Q: What does PBEsol give for CrV2MoN4 in P3m1?
A: The elastic stiffness coefficient c33 is 861.2 GPa, the elastic stiffness coefficient c44 is 276.6 GPa, the ν_VRH is 0.211, the longitudinal wave velocity of the polycrystalline aggregate is 9.874 km s⁻¹, the shear sound speed (polycrystalline) is 5.979 km s⁻¹ and the Debye temperature derived from elastic moduli is 960.6 K.

Q: What does LDA give for the YAuO2 (10-10) surface in P6_3/mmc, no. 194 (thickness t = 15.3 Å)?
A: The ionization potential (IP) is 5.67 eV.

Q: What does r²SCAN give for Rb2Li4Br5Cl in C2, no. 5?
A: The formation energy is -1.95 eV atom⁻¹.

Task: estimate the r2SCAN+rVV10+SOC result for a neutral Al vacancy (10-fold site) in SrPd4Al8 in C2/m (26-atom cell).
Answer: electronic density of states near the Fermi level (within about 0.4 eV) 0.338 states/eV per atom

Task: estimate the PBEsol result for a neutral In vacancy defect (site 3 of 3) in ordered In0.375Al0.625N in Cm, no. 8 (relative to the pure elements, supercell of 48 atoms).
Answer: defect formation energy 6.17 eV

Q: What does PBEsol give for Hf substituting for Gd in GdIr2 in Fd-3m, no. 227 (1/8 substitution)?
A: The electronic density of states near the Fermi level (within about 0.4 eV) is 0.784 states/eV per atom, the spin polarization near the Fermi level is -3.15 %, the total spin magnetic moment of the cell is 49.17 μB and the highest spin moment of any atom is 7.016 μB.

Q: What does vdW-DF give for the Ru5Pt2 (010) surface in Immm, no. 71 (thickness t = 5.7 Å) (remark: doubtful: it includes the strain energy of another functional's geometry)?
A: The γ_surf is 2.52 J/m^2.

Q: What does HSE06 give for Ru2CuO6 in P42/mnm?
A: The calculated band gap is 0.00 eV.